r2SCAN predicts that P substituting for Si at the coincidence interface of Si-terminated NiSi2(111) with Si-terminated 3C-SiC(111) (substituting for Si 2.4 Å from the interface plane, one solute atom per 1.13 nm², matched at 9:13 surface cells, rotated by 13.9°, SiC strained by 2.9% and 2.9%) (remark: not checked against measurements; an idealized interface, with no sites tried inside the SiC) has a segregation energy E_seg (zero: solute substituting in bulk NiSi2, negative: bound) of 0.03 eV.